DFT results

compound  case  method  remark  insertion energy of the intact molecule from the gas phase to a site beside the bond in the empty glass [eV]
Al2O3 in the amorphous state  reaction Al-O + NH3 → Al-NH2 + H-O of one molecule with one Al-O bond, attack at the Al of one AlO5 unit, 1.82 Å bond taken as typical, leaving O shared by 3 Al at 118° and 132° to this bond  r2SCAN+rVV10  not checked against measurements; a learned potential made the glass; other bonds change too; the search is unsure in glasses with a metal  1.73